Pd₂AgSb, (110)-oriented film, ~9 Å thick, indexed on the ordered crystal's axes; r²SCAN; electron work function 4.56 eV
Ga8Sn (space group I4/mmm); PET-MAD-S 1.6 (machine-learned potential); formation enthalpy 0.17 eV per atom
(010)-oriented ordered In₀.₆Ga₀.₄P₀.₄As₀.₆ surface (space group Cm, No. 8), t_film = 8.2 Å; r²SCAN; specific surface energy 0.63 J/m^2
(100)-oriented BaGa₂Si₂ surface (space group Cmcm, No. 63), t_film = 8.5 Å; r²SCAN+SOC; DOS within ~0.2 eV of EF 0.203 states/eV per atom
Co₂ZrSi₂ (space group I4/mmm, No. 139), In at the Co position, substitution level 1/10; LDA; DOS within ~0.4 eV of EF 0.634 states/eV per atom
ordered Hf₀.₅Ti₀.₅IrCoZn (space group P4̄m2, No. 115), neutral antisite Zn on the Hf sublattice, 32-atom supercell; LDA (remark: doubtful: the average over energy may be far from the value at the Fermi level itself, and can even change the other way); DOS within ~0.4 eV of EF 0.444 states/eV per atom
ordered GaSe₀.₅S₀.₅ (space group R3m, No. 160), free-standing 2D crystal, 1-layer-thick film; rev-vdW-DF2; average electron effective mass 0.19 m_0
NaErCl4 (space group P2/c); GGA-PBEsol; cell volume per atom 26.9 Å³/atom
Ti₃Si₅C₈ (space group P3m1, No. 156); MACE-MPA-0 (machine-learned potential); elastic tensor component C44 73.82 GPa; Hill-averaged Poisson ratio 0.295
BaSrAl4S8 (space group C222); PET-MAD-S 1.6 (machine-learned potential); transverse elastic wave velocity in the polycrystal 2.835 km/s; Debye temperature from elastic wave velocities 321.5 K
ordered Mg₂RhSn₀.₅Ge₀.₅ (space group P6̄m2, No. 187); HISS; DOS within ~0.2 eV of EF 0.272 states/eV per atom
(100)-oriented ScAl₂Si surface (space group I4̄m2, No. 119), t_film = 5.8 Å; r²SCAN+D3(BJ); specific surface energy 1.56 J/m^2
Ta₂NbCN₂ (space group Cm, No. 8), neutral N monovacancy (next to 4 Nb and 2 Ta), 36-atom supercell; v2-sregTM; DOS within ~0.4 eV of EF 0.418 states/eV per atom
TaVFe₄ (space group F4̄3m, No. 216); optB88-vdW (remark: doubtful); DOS within ~0.4 eV of EF 1.421 states/eV per atom; spin polarization near EF -4.10 %; maximum local spin moment 0.879 Bohr magnetons
gray antimony (Sb), substitutional Ni, substitution level 1/32; MN12-SX; DOS within ~0.4 eV of EF 0.237 states/eV per atom
PdIn₂ (space group I4/mcm, No. 140); LDA; formation enthalpy -0.43 eV per atom